Calculated properties

Q: What does HSE06+D3(BJ) give for a two-dimensional (2D) nanosheet of CaSb$_2$O$_4$ (space group C2/m) (2 ML)?
A: The ionization energy is 5.60 eV.

Task: estimate the r2SCAN+D4 result for the (11$\bar{2}$0) ordered Mg$_{0.25}$Cd$_{0.75}$Se$_{0.25}$Te$_{0.75}$ surface (space group P3m1) (11.3-Å-thick slab).
Answer: ionization energy 5.74 eV

Task: estimate the PBEsol result for I substituting for Br (site 2 of 3) in a sheet of AuAlClBr3 (1 in 18) (remark: doubtful).
Answer: ionization energy 6.57 eV

Task: estimate the HSE06 result for the (010) GaInS$_2$Se surface (space group Cm) (7.6-Å-thick slab).
Answer: ionization energy 6.91 eV

Task: estimate the r2SCAN+D3(BJ) result for the (010) TiZr$_2$GeO$_8$ surface (space group Cmmm) (10.0-Å-thick slab).
Answer: ionization energy 7.02 eV

Q: What does rev-vdW-DF2 give for the (010) rubidium tin trichloride surface (space group Amm2) (19.0-Å-thick slab) (remark: doubtful: the cells may differ in a second way, such as a distortion that only some of them made, so their differences needn't come from the stated change)?
A: The ionization energy is 5.20 eV.

Q: What does PBEsol give for the (100) Cs$_2$TeCl$_4$Br$_2$ surface (space group I4/mmm) (15.1-Å-thick slab)?
A: The ionization energy is 6.31 eV.

Q: What does PBEsol+D3(BJ)+SOC give for a two-dimensional (2D) nanosheet of WSTe (space group R3m) (2 ML) (remark: doubtful)?
A: The ionization energy is 3.24 eV.

Task: estimate the PBEsol+D3(BJ) result for the (010) Bi$_2$AgS$_3$Cl surface (space group P2$_1$/m) (9.9-Å-thick slab).
Answer: ionization energy 5.23 eV

Task: estimate the HSE06 result for the (11$\bar{2}$0) face of magnesium lutetium titanium oxide (MgLu$_2$TiO$_6$) (space group R$\bar{3}$) (8.1-Å-thick slab).
Answer: ionization energy 7.09 eV

Q: What does r2SCAN+D3(BJ) give for a two-dimensional (2D) nanosheet of magnesium nickel bromide (Mg$_2$NiBr$_6$) (space group C2/m) (1-layer)?
A: The ionization energy is 7.03 eV.

Task: estimate the SCAN result for the (100) surface of K2Sn3Te5 (space group C2/m) (20.4 Å film).
Answer: ionization energy 4.02 eV